Calculated properties

When the initial uptake of bis(cyclopentadienyl)ruthenium with no inhibitor on Si(100)-(2×1), with one H on each dimer atom versus amorphous SiO2 with 4.1 OH per nm² (precursor at 10 Pa) is calculated with transition-state theory on HSE06-D3(BJ)//r2SCAN+rVV10 (no better than guessing on published processes) (remark: r2SCAN+rVV10 missed its lab check on sticking probabilities; first steps on ideal surfaces, not a film's selectivity; one patch of a glass that a learned potential made; the slab has a lower form; this approach missed its lab check on selectivity), the log10 of the uptake rate on H-terminated Si over that on SiO2 (150 °C) is -1.2, the log10 of the uptake rate on H-terminated Si over that on SiO2 (250 °C) is -1.0 and the log10 of the uptake rate on H-terminated Si over that on SiO2 (350 °C) is -1.2.